DFT results

According to PBEsol, an NbOI2-type monolayer of HfOCl2 (in a form with no polar shift, on its own relaxed lattice) (remark: not checked against measurements; it has no polar well) has an E − E_polar of 0.0 meV per 8-atom cell.

According to LDA, an NbOI2-type monolayer of NbOBr2 (at +2% strain along the metal-oxygen chain axis with the other axis held, in a form with no polar shift, on the polar form's lattice) (remark: not checked against measurements) has an E − E_polar of 43.54 meV per 8-atom cell.

According to r2SCAN, 2D NbOClI (NbOI2 prototype), Cl top / I bottom (in a form with no polar shift, on the polar form's lattice) (remark: not checked against measurements) has an E − E_polar of 44.66 meV per 8-atom cell.

According to LDA, the NbOI2 monolayer (NbOI2 structure type) (at +4% strain along the metal-oxygen chain axis with the other axis held, in a form with the cell's two metals shifted opposite ways, on the polar form's lattice) (remark: not checked against measurements) has an E − E_polar of 9.81 meV per 8-atom cell.

At the PBEsol level, an NbOI2-type monolayer of TaOBrI (Br and I on alternate bridges, with the metals paired across Br) (in a form with the metals paired across the other halogen, from a polar start, on its own relaxed lattice) (remark: not checked against measurements; it has no polar well) shows an E − E_polar of 48.49 meV per 8-atom cell.